Calculated properties

## Cd₂SeTe (space group P4/nmm, No. 129), (100) slab, 6.2 Å slab
hybrid DFT (HSE06) results
remark: doubtful: it includes the strain energy of another functional's geometry
surface energy: 0.48 J/m²

## Cu₂GeSSe₂ (space group Cmc2₁, No. 36), (100) slab, 5.8 Å slab
hybrid DFT (HSE06) results
surface energy: 0.15 J/m²

## RuCu3Al8 (space group Pm-3m)
AM05 results
density of states within about 0.4 eV of the Fermi level: 0.416 states/eV per atom

## FeCo₅ (space group P4/mmm, No. 123)
TM results
net magnetic moment: 1.81 μB per atom

## Co5Ga4Al (space group P4/mmm), (110) surface, 6.0 Å film
DFT (r2SCAN) results
work function: 4.90 eV

## AuCu2Sn4 (space group R-3m), (10-11) surface, 11.2 Å film
DFT (r2SCAN) results
density of states within about 0.2 eV of the Fermi level: 0.406 states/eV per atom

## BaCoGa₄ (space group Pmma, No. 51)
optB88-vdW results
density of states within about 0.4 eV of the Fermi level: 0.494 states/eV per atom

## L12 TiAl₃
hybrid DFT (HSE06) results
remark: doubtful: it includes the strain energy of another functional's geometry
formation energy: -0.41 eV per atom
experiment: TiAl3 (I4/mmm): formation enthalpy -149.6 kJ/mol (from fcc Al and alpha-Ti)

## LiGaO₂ (space group R3m, No. 160)
DFT (r2SCAN) results
static dielectric constant: 9.4
experiment: LiGaO2 (Pna21): static permittivity 8.5 (for longitudinal-wave transducer element)

## CaAuMgZnGa (space group C2)
vdW-DF3-opt1 results
density of states within about 0.4 eV of the Fermi level: 0.456 states/eV per atom

## spinel ZnGa₂O₄, Zn-site Co (CoZn), 1 of 4 replaced
vdW-DF-C09 results
net spin moment of the cell: 3 μB
largest spin moment on one atom: 2.579 μB

## Pt₂AgZn₂ (space group P4/mbm, No. 127), (101) slab, 10.5 Å slab
hybrid DFT (HSE06) results
density of states within about 0.2 eV of the Fermi level: 0.248 states/eV per atom

## SnGeS₂Se₂ (space group P2₁/m, No. 11), two-dimensional crystal, 2-layer slab
r²SCAN+rVV10 results
remark: doubtful
mean electron effective mass: 0.32 electron masses

## Mg3La3AuIn2 (space group P-62m), (10-10) surface, 13.3 Å film
hybrid DFT (HSE06) results
work function: 2.92 eV

## BaPbCl₄ (space group P4/mmm, No. 123)
DFT (r2SCAN) results
calculated band gap: 3.70 eV

## SrPd₂Sb₂ (space group P4/nmm, No. 129), (100) slab, 6.9 Å slab
r²SCAN+SOC results
work function: 4.00 eV